Formula, Symmetry, System, Theory, Remark, Result
BaTiO3, Amm2, "+3% biaxial strain in the (001) plane, other dimensions held", rigid-ion Morse (force field), doubtful, total energy per atom referenced to zero strain 26.36 meV atom⁻¹; mean in-plane stress σ_∥ (positive = tensile) 10.22 GPa
InAlO3, R3m, "-3% biaxial strain in the (11-20) plane, other dimensions held", r2SCAN+rVV10, -, total energy per atom referenced to zero strain 32.32 meV atom⁻¹; mean in-plane stress σ_∥ (positive = tensile) -16.36 GPa
CoPt3Ge4, Pm, "+1.6% biaxial strain in the (010) plane, other dimensions held", MACE-MPA-0 (machine-learned potential), -, total energy per atom referenced to zero strain 8.145 meV atom⁻¹; mean in-plane stress σ_∥ (positive = tensile) 4.887 GPa
wurtzite MgTe, P63mc, -1.5% biaxial strain in the (0001) plane, MACE-MPA-0+D3(BJ) (machine-learned potential), -, total energy per atom referenced to zero strain 3.479 meV atom⁻¹; mean in-plane stress σ_∥ (positive = tensile) -1.155 GPa
defect chalcopyrite CdGa₂Te₄, -, "+2% biaxial strain in the (100) plane, other dimensions held", PET-OMAD-S+D3(BJ) (machine-learned potential), -, total energy per atom referenced to zero strain 5.838 meV atom⁻¹; mean in-plane stress σ_∥ (positive = tensile) 1.480 GPa
GeSi₁₁, Cm, -1.6% biaxial strain in the (001) plane, LDA, -, total energy per atom referenced to zero strain 6.281 meV atom⁻¹; mean in-plane stress σ_∥ (positive = tensile) -3.246 GPa
HfPt₃Se₈, -, "two-dimensional (2D) nanosheet, +1.6% biaxial strain in its plane", GFN1-xTB (tight binding), -, "total energy per atom referenced to zero strain 4.106 meV atom⁻¹; average in-plane stress σ_2D (+ tensile, − compressive) 0.997 N/m"
Ge₂As₂Te₅, P3̄m1, +0.8% biaxial strain in the (0001) plane, rev-vdW-DF2, -, total energy per atom referenced to zero strain 0.968 meV atom⁻¹; mean in-plane stress σ_∥ (positive = tensile) 0.693 GPa
Zr3N, R-3c, -2.25% biaxial strain in the (0001) plane, PBE+rVV10L, doubtful: it includes the strain energy of another functional's geometry, total energy per atom referenced to zero strain 24.30 meV atom⁻¹
WMoS₄, P6̄m2, -1% biaxial strain in the (0001) plane, PBE+D3(BJ), -, total energy per atom referenced to zero strain 3.319 meV atom⁻¹; mean in-plane stress σ_∥ (positive = tensile) -2.971 GPa
In₂Ga₂PSbAs₂, C2, +0.5% uniaxial strain along [010], SevenNet-0+D3(BJ) (machine-learned potential), -, total energy per atom referenced to zero strain 0.089 meV atom⁻¹; tension-positive uniaxial stress 0.221 GPa
Cu2Ti3TeP6O24, R3, +1.5% biaxial strain in the (0001) plane, PET-MAD-S 1.6+D3(BJ) (machine-learned potential), -, total energy per atom referenced to zero strain 3.100 meV atom⁻¹; mean in-plane stress σ_∥ (positive = tensile) 2.677 GPa
SiGe, R3̄m, "+3% uniaxial strain along [11-20], other dimensions held", PBEsol, -, total energy per atom referenced to zero strain 9.285 meV atom⁻¹; tension-positive uniaxial stress 4.515 GPa
Ag₂ZnC₄N₄S₄, C2/c, -1.5% uniaxial strain along [100], PET-OMat-S (machine-learned potential), -, total energy per atom referenced to zero strain 0.332 meV atom⁻¹; tension-positive uniaxial stress -0.303 GPa
Cs₃RbCl₄, Cmmm, "+2% biaxial strain in the (001) plane, other dimensions held", PBE, -, total energy per atom referenced to zero strain 2.865 meV atom⁻¹; mean in-plane stress σ_∥ (positive = tensile) 0.719 GPa
cubic BaSnO3, Pm-3m, "+1% uniaxial strain along [111], other dimensions held", vdW-DF2, -, total energy per atom referenced to zero strain 1.051 meV atom⁻¹; tension-positive uniaxial stress 2.108 GPa